Calculated properties

According to r2SCAN shifted to the HSE06 gap, Na2SrOsO5 (sodium strontium osmium oxide) [Immm] has a calculated excess of the optical onset over the energy gap of 0.27 eV, an absorption threshold for vertical transitions at α = 10 μm⁻¹ of 1.80 eV, a direct absorption coefficient at 589 nm of 0.00 per μm and a limiting efficiency of a 0.5-micrometre-thick solar cell based on the direct absorption spectrum of 20.1 %.
At the r2SCAN+U level, NaVO(PO4) [P21/c] shows a magnetization M of 0.00 μ_B/atom.
At the DFT-r2SCAN level, tetragonal PbTiO3 [P4mm] shows a number of electrons in occupied 2p states per O atom of 4.9 and an O 2p-band center vs. VBM (occupied states) of -2.96 eV.
At the r2SCAN+rVV10 level, Rb2CeSe3 (rubidium cerium selenide) [C2/m] shows a ΔE_hull of 2 meV atom⁻¹, an E_coh per atom of 4.07 eV per atom and a volumetric mass density of 4.53 g/cm3.